| formula | system | method | remark | result |
|---|---|---|---|---|
| NO on Al/Rh-terminated RhAl(110) | - | RPBE//rev-vdW-DF2 | the same calculation in rev-vdW-DF2 missed its lab check | adsorbate binding energy (negative = attractive) -1.14 eV; formation energy E_f with respect to gaseous NH3, H2O and H2 2.95 eV |
| Pca2_1 Hf0.5Zr0.5O2:Ge with 3.12% Ge on the cation sublattice and 1.56% uncompensated O vacancies on the O sublattice | stress-free, one quasi-random Zr16Hf15GeO63 cell | r2SCAN+rVV10 | - | ECN(Ge) 3.5; average first-shell bond length of Ge 2.025 Å; ECN(Hf) 6.7; average first-shell bond length of Hf 2.128 Å; ECN(Zr) 6.7; average first-shell bond length of Zr 2.143 Å |
| reaction SiCH3* + H* → CH4* + Si* on Si-terminated MnP-type RhSi(011) (axes b < a < c) | - | optB88-vdW//rev-vdW-DF2 | not checked against measurements | reaction energy E_rxn, non-interacting separate adsorbates 0.07 eV |
| the aqueous cleavage of the As-O bond of As(OH)2-OAs(OH)2 (a cluster model of the native oxide of a III-V compound of As) by HF | 3 further explicit waters, etchant at 1 mol/L, direct path with no adduct | ωB97M-V/SMD//B3LYP-D4 | this method missed its lab check | largest free energy barrier at 25 °C measured from the reactants or any preceding minimum 75.4 kJ mol⁻¹; base-10 logarithm of the per-bond Eyring rate in s⁻¹ at 25 °C and an etchant concentration of 1 mol L⁻¹ -0.4; log_10 of the per-bond second-order Eyring rate constant (M⁻¹ s⁻¹) at 25 °C in the dilute limit -0.4 |
| C-type O3Y2 | Se_O center | r2SCAN with HSE06 band edges + a polaron self-interaction correction | a charge may not be stable; the host's gap may be too narrow | (+1/+2) double donor level above the valence band 1.80 eV; (+1/+2) double donor level below the conduction band 3.86 eV |
| gaseous FeO(OH)⁺ | quintet, cation of: hydroxooxoiron | ωB97X-D3(BJ) | - | energy of zero-point vibrations 0.444 eV |
| B4 OZn | V_O-Ag_Zn pair, charge -1 | DFT (r2SCAN) | - | O Bader charge averaged over 2 atoms located 3.6 Å from the center of the defect -1.27 e; O Bader charge averaged over 2 atoms located 3.7 Å from the center of the defect -1.28 e; Zn Bader charge averaged over 2 atoms located 4.0 Å from the center of the defect 1.27 e; Zn Bader charge averaged over 2 atoms located 4.3 Å from the center of the defect 1.27 e |
| O2 adsorbate on a bare α-Al2O3(0001) slab | coverage 0.73 per nm², intact | ωB97M-V//r2SCAN+rVV10 | not checked against measurements | electronic adsorption energy ΔE_ads, exothermic negative -0.26 eV |